Simulation summary

## cubic Au (Fm-3m, no. 225), decohesion at a (111) layer of nickel atoms substituting for gold, Ni coverage 3.39 atoms nm⁻² or 1 per 4 primitive 1×1 cells, no net cell charge, cleavage through a 2.38 Å interlayer gap
r2SCAN results
tensile stress across the cleavage plane when rigidly opened by 0.25 Å: 13.8 GPa
tensile stress across the cleavage plane when rigidly opened by 0.45 Å: 15.9 GPa
tensile stress across the cleavage plane when rigidly opened by 0.65 Å: 14.9 GPa
tensile stress across the cleavage plane when rigidly opened by 0.9 Å: 12.1 GPa
tensile stress across the cleavage plane when rigidly opened by 1.4 Å: 6.96 GPa
tensile stress across the cleavage plane when rigidly opened by 2.2 Å: 2.55 GPa

## cubic Mo (Im-3m, no. 229), Mg randomly substituted for Mo, concentration of 6.0 per 100 host sites
PBEsol results
density of states at the Fermi level: 0.57 states/(eV atom)

## V-substituted SiGe (F-43m, 1.56% V occupancy on the Ge site, 3.7×10²⁰ cm⁻³), chemically ordered alloy, periodic neutral impurities, r2SCAN lattice of the undoped host, spin-orbit coupling neglected
LAK on r2SCAN geometries results
remark: not checked against measurements
mean energy of the majority-spin V d level in the conduction band above the valence band edge: 1.50 eV
bottom of the majority-spin V d level in the conduction band, above the valence band edge: 1.21 eV
top of the spin-majority V d-derived band in the CB, measured from the VBM: 1.82 eV
filling fraction of the majority-spin V d state in the conduction band: 0.0 %
localization on V of the majority-spin V d level in the CB: 43 %

## Ir(111), with a quarter layer of O in fcc hollows (2×2), band of the symmetric Pt-C stretch of CH3 bonded to Pt (one mode per cell) at the reacting site after the step Pt(MeCp)Me3 → C9H15Pt* + H* (Pt(MeCp)Me3 dissociates at a C-H bond of the ring's methyl), 1.0 nm² cell
rev-vdW-DF2 results
remark: the product may have lower forms
average length of the bonds undergoing the stretching vibration: 2.061 Å

## monoclinic HfO2, complex formed by a Sc dopant on a Hf site and a Ti dopant on a Hf site (Sc_{Hf}–Ti_{Hf}), charge 0, spin 1/2, about C1 symmetry, nucleus: O with 2 Hf at 2.15 to 2.23 Å and 1 Sc at 2.19 Å, with the most spin
HSE06 results
remark: a lower, rearranged state exists
¹⁷O isotropic hyperfine coupling constant: -44.9 MHz
uniaxial hyperfine constant b of the oxygen-17 nucleus (A∥ = a + 2b): -120 MHz
¹⁷O NQCC: -14.1 MHz
quadrupole asymmetry parameter: 0.10
N↑ − N↓ in the atom's Voronoi cell: 0.807 electrons
atomic s spin population ρs (PAW sphere): 0.011 electrons

## cubic Pt(335) (Fm-3m, no. 225), unreconstructed (111) vicinal
RPBE on rescaled PBEsol geometries results
remark: not checked against measurements
vacuum work function: 5.42 eV
observed: Pt (Fm-3m): work function = 5.4 eV

## amorphous In-Ga-Zn oxide (In:Ga:Zn = 2:3:1), O atom (bonded to 1 In and 2 Ga at 1.84 to 2.08 Å), defect-free, quenched sample 5
r2SCAN with semicore states results
remark: such values missed their lab check; a learned potential made the glass
C_Q (e²qQ/h) of ¹⁷O: 3.06 MHz

## SiH3Cl* → SiH2Cl* + H* on Si-terminated TaSi2(10-12) with 11.8 Si/nm² preadsorbed, slab cell with a surface area of 1.53 nm²
r2SCAN+rVV10//rev-vdW-DF2 results
remark: the same calculation in rev-vdW-DF2 missed its lab check on clean surfaces' barriers
barrier height from the adsorbed reactant to the transition state: 0.49 eV
reverse Ea relative to isolated adsorbed products: 1.82 eV
TS energy vs. gas-phase reactant: 0.07 eV

## initially clean monoclinic WO3(001) with 5.5 HCl per nm² adsorbed, 1.08 nm² slab cell
r2SCAN+rVV10 results
back bonds broken per computational cell: 0

## diffusion of the pair of substitutional Cl and a vacancy on Si sites along the Σ11 (113)[1-10] symmetric tilt grain boundary in fluorite CoSi2
RPBE results
remark: not checked against measurements; a lower path may exist
migration energy barrier in the [1-10] direction: 2.09 eV
migration energy barrier in the [33-2] direction: 2.09 eV
lowest-direction migration energy relative to bulk: 0.48 eV
migration barrier in the easiest direction minus the bulk's, plus the segregation energy: -1.59 eV

## gas-phase dissociative electron attachment e⁻ + CrCp(CO)(NO) → Cr(CO)(NO) + Cp⁻
B2GP-PLYP-D3(BJ)//ωB97X-D3(BJ) results
remark: not checked against measurements
thermodynamic threshold (T = 0 K): 1.66 eV

## (101) face of α-cristobalite (SiO2) bearing 4.9 single silanols (≡Si–OH) per square nanometre, reaction O-BCl2* + N2H4 → O-BCl(NHNH2)* + HCl (co-reactant's ligand exchange; following O-H* + BCl3 → O-BCl2* + HCl; the grafted B is bonded to one O of the surface), A_cell = 1.63 nm²
HSE06-D3(BJ)//r2SCAN+rVV10 results
calculated pre-reaction bandgap of the thin slab with surface states included: 7.48 eV
highest occupied level of the slab relative to the vacuum level before the reaction: -8.95 eV
lowest unoccupied eigenvalue of the slab prior to the step (E_vac = 0): -1.47 eV
calculated E_gap (thin slab, incl. surface states, after reaction, any gas product removed): 5.93 eV
vacuum-aligned highest occupied eigenvalue of the slab in the final state without any gas-phase product: -7.28 eV
slab LUMO energy relative to vacuum after the reaction step (any gaseous product removed): -1.34 eV

## clean Cu(100), N atom (in H3N2; bonded to H and N, and to 2 Cu of the surface) of the adsorbed product of the step N2H4 → NHNH2* + H* (N2H4 dissociates at a bond to H), coverage 0.99 × 10¹⁴ cm⁻²
RPBE ΔSCF on r2SCAN+rVV10 geometries results
remark: the product may have lower forms
N 1s BE (vs. EF, one-point calibration to experiment): 398.74 eV

## cubic Y2O3 (Ia-3), Al on Y's site, charge -1, spin 1/2, on the Y site with 6 O at a mean 2.28 Å, about C1 symmetry, nucleus: O with 1 Al at 1.85 Å and 3 Y at 2.42 to 2.47 Å, 2.47 Å from the atom with the most spin
HSE06 results
smallest-magnitude principal value of the ¹⁷O hyperfine tensor: -17.8 MHz
principal component of A(¹⁷O) with the second-largest magnitude: -18.3 MHz
largest-magnitude principal value of the ¹⁷O hyperfine tensor: -24.6 MHz
core spin-polarisation contribution to A_iso(¹⁷O): 1.02 MHz

## amorphous In-Ga-Zn oxide (In:Ga:Zn = 3:2:1), O atom (bonded to 1 In and 2 Ga; 2.80 Å from the defect) at interstitial H (charge -1; as a hydroxyl; nearest metals Ga at 2.3 Å, Zn at 2.6 Å, In at 2.7 Å, Ga at 2.7 Å and Ga at 3.0 Å)
r2SCAN results
remark: not checked against measurements; a learned potential made the glass; it may ionize in a larger cell; metals trap two of the electrons, and in HSE06 such forms are almost never as stable as charge +1; without the cell's charged background, about 0.2 eV higher per unit of positive charge; with the core hole its sign may differ
O 1s binding energy shift in the initial-state approximation, relative to the O mean in the pristine film: 0.64 eV
initial-state ΔBE(O 1s) vs. the same atom without the defect: 0.44 eV

## silylation channel of the gas-phase Ti(CH3)Cl3 + SiH2Cl2 reaction leading to Ti(SiHCl2)(CH3)Cl2 + HCl
ωB97M-V//ωB97X-D3(BJ) results
remark: not checked against measurements
Δ‡H at 298 K (singlet PES, referenced to separated reactants): 189.3 kJ mol⁻¹

## orthorhombic NiSi (Pnma, no. 62), pair of As atoms, each substituting for Si,, structure type: MnP, supercell size: 96 sites
r2SCAN results
remark: not checked against measurements
E_bind for the most energetically favourable geometry found (positive if bound): 0.027 eV

## MoBr4 on Si-terminated Mo3Si(110) with 7.4 Cl atoms per nm² preadsorbed, slab cell with a surface area of 1.35 nm²
rev-vdW-DF2 results
remark: the layer rearranges into a higher form than its reference, and a lower one may exist
nearest-neighbour Br_ads–Mo_surf distance: 2.60 Å
maximum Mo–Br bond distance in the adsorbate: 2.67 Å

## zinc-blende GaAs, complex formed by a Se dopant on an As site and interstitial H (Se_{As}–H_{i}), charge +1, spin 1/2, about C3v symmetry, nucleus: As with 4 Ga at 2.42 to 2.45 Å, 4.61 Å from the atom with the most spin, mean of 3 alike
HSE06 results
remark: this charge is never the stable one; the isotropic part lacks core polarization; in a test radical the isotropic part was over 25% off the all-electron value
isotropic part of the ⁷⁵As hyperfine interaction: 18.4 MHz
⁷⁵As anisotropic HFCC (A∥ − A_iso)/2: 12.3 MHz

## Aurivillius-phase Ta2Bi2SrO9 (Cmc2_1, no. 36), Gd dopant on a Sr site (Gd_{Sr})
DD-RSH-CAM results
remark: a further charge may be stable; this method missed its lab check
highest thermodynamically stable charge state: 1 e
lowest stable charge state: 0.00 e

## 2×1-reconstructed (100) face of silicon with one hydrogen atom chemisorbed on every dimer atom, band of the bend of CH bonded to two C and Si (mixed with the bend of CH bonded to two C; C-C stretch of CH bonded to two C; the 3rd highest in wavenumber of 3 such; one mode per cell) at the reacting site after the step Si-H* + CoCp2 → Si-C5H5* + CoH(C5H5), 1.2 nm² per periodic cell
rev-vdW-DF2 results
remark: not checked against measurements; the product may have lower forms
IR intensity per cell with the field normal to the surface: 8.5 km/mol

## amorphous gallium-zinc oxide (1:1 Ga:Zn), Zn atom (neighbours O at 1.93, 1.95, 1.95 and 2.06 Å; nearest metal Ga at 2.88 Å; 2.94 Å from the defect) at interstitial H (charge +1; as a hydroxyl; nearest metals Ga at 2.4 Å, Zn at 2.6 Å, Zn at 2.9 Å, Ga at 3.2 Å and Zn at 3.2 Å)
HSE06 ΔSCF on r2SCAN geometries results
remark: not checked against measurements; a learned potential made the glass; includes a lasting rearrangement of the glass; without the cell's charged background, about 0.2 eV higher per unit of positive charge
Zn 2p binding energy relative to the average for zinc in the defect-free film: 0.18 eV

## [Zr(C2H4NO2)(OH)2(H2O)3]+ in water, pentagonal bipyramidal, singlet, ligand bound by 1 amine N and 1 carboxyl O; ligand, in any protonation state: glycinate
ωB97M-V/SMD//B3LYP-D4 with 12 explicit outer waters results
total charge on the outer waters from IAO population analysis: 0.21 e

## second intermediate in the aqueous cleavage of the Ge-O bond of GeF3-OSi(OH)3 (a cluster model of a silicate of Ge) by H2O2 (keeping its O-O bond), 3 further explicit waters, etchant at 1 mol/L, associative path; at this point: adduct
ωB97M-V/SMD//B3LYP-D4 results
Ge-O Wiberg bond order (bond to the leaving group): 0.63
IAO charge on the central Ge atom: 1.83 e
leaving O atom charge (IAO): -1.00 e